compound; space group; system; functional; remark; result
Au₃In₃BiSb₂; P3m1, #156; Pt_Au center (next to 4 In and 4 Sb), 1 in 12; optB88-vdW; doubtful; mean density of states in a window of roughly ±0.4 eV centred on E_F 0.426 states/eV per atom
Cu2HgGeSe2Te2; C2; -; HSE12; -; mean density of states in a window of roughly ±0.4 eV centred on E_F 0.007 states/eV per atom
(0 1 0) Ag₄Al₃ surface; Cm, #8; 4.4 Å film; r2SCAN; -; WF 4.45 eV
CaCuO₂; P4/mmm, #123; Ga_Cu center, 1 in 8; PBEsol; -; mean density of states in a window of roughly ±0.4 eV centred on E_F 0.149 states/eV per atom